Calculated properties

r2SCAN run on α-quartz SiO2 (P3221), interstitial O, net spin 1 μB at charge -1 and 0 μB at charge -2, in a metastable form at charge -2 (remark: such values missed their lab check) finished: relaxation energy in charge state -1, from the equilibrium geometry of charge state -2 = 1.67 eV, S (q = -1, from the q = -2 geometry) = 51, energy of the effective phonon mode at charge -1, 1D configuration coordinate for the -1/-2 transition = 28 meV, relaxation energy in charge state -2, from the equilibrium geometry of charge state -1 = 2.11 eV, S (q = -2, from the q = -1 geometry) = 53, energy of the effective phonon mode at charge -2, 1D configuration coordinate for the -1/-2 transition = 36 meV